According to PBEsol, a neutral Sc-on-Ge antisite in Sc4InGeC2 (P-6m2) (32-atom cell, from the pure elements) (remark: doubtful) has a defect formation energy of 1.60 eV. At the PET-MAD-S 1.6+D3(BJ) (machine-learned potential) level, v_Cd (q = 0) (site 5 of 6) in Cd₆SSeTe₄ (Cm) (24-atom simulation cell, with respect to the elemental phases) shows a defect formation energy of 3.19 eV. At the HSE06 level, Nbᵢ (q = 0) in W₃NbS₃Se₅ (Pm) (24-atom simulation cell, with respect to the elemental phases) (remark: doubtful: it includes the strain energy of another functional's geometry) shows a defect formation energy of 0.97 eV. At the PBEsol level, v_As (q = 0) (site 4 of 4) in AlIn₅As₄Sb₂ (P1) (24-atom simulation cell, with respect to the elemental phases) shows a defect formation energy of 2.45 eV. At the HSE06 level, a neutral Se vacancy in PbSnSSe (P2/m) (32-atom cell, from the pure elements) (remark: doubtful: it includes the strain energy of another functional's geometry) shows a defect formation energy of 1.69 eV. At the HSE06 level, Ti_Au (q = 0) in AuPtTi₆ (Pm3̄) (32-atom simulation cell, with respect to the elemental phases) (remark: doubtful: it includes the strain energy of another functional's geometry) shows a defect formation energy of 2.50 eV. At the HSE06 level, Si_Pt (q = 0) (site 4 of 4) in Pd₃Pt₄TiSi₈ (Pm) (32-atom simulation cell, with respect to the elemental phases) (remark: doubtful: it includes the strain energy of another functional's geometry) shows a defect formation energy of 3.24 eV. At the PET-OMAD-S (machine-learned potential) level, v_Au (q = 0) (next to 8 Au, 3 Ti and 1 Zr) in Au₆TiZr (C2/m) (32-atom simulation cell, with respect to the elemental phases) shows a defect formation energy of 1.26 eV.